{"formula": "LaIrIn4", "sg": "Pmma", "case": "(001) surface, 7.4 Å film", "xc": "HSE06", "electron work function [eV]": 3.55}
{"formula": "TaNb2", "sg": "Cmmm", "case": "(010) surface, 20.8 Å film", "xc": "HSE06", "electron work function [eV]": 4.77}
{"formula": "Y8IrZn2", "sg": "C2/m", "case": "(100) surface plane, film thickness 8.4 Å", "xc": "vdW-DF", "electron work function [eV]": 2.45}
{"formula": "CoNi2Al2", "case": "(001)-oriented film, film thickness ~7 Å, plane indexed on the ordered lattice, Pt replacing the outermost Ni atoms", "xc": "PBEsol+SOC", "electron work function [eV]": 5.48}